Calculated properties

According to r2SCAN+rVV10, C10H6CoN6NaO8 (P-1) has a stiffness matrix element C24 of 10.2 GPa, a stiffness matrix element C25 of -6.5 GPa, a stiffness matrix element C26 of 0.8 GPa, a stiffness matrix element C34 of 14.2 GPa, a stiffness matrix element C35 of -12.9 GPa and a stiffness matrix element C36 of -9.2 GPa.
At the r2SCAN+rVV10 level, monoclinic C₁₂H₆O₂Br₄ (C2) shows a CBM effective mass of 3.40 m_e.
At the r2SCAN+rVV10 level, monoclinic C₅H₄CdN₂O₅ (P2₁/c) shows an EFG tensor eigenvalue V_zz for Cd of -10.9 ×10²¹ V/m² and a Cd quadrupolar asymmetry parameter η_Q of 0.51.
According to r2SCAN, CaLa5 (P4/mmm) has a magnetization M of 0.0 μB per atom.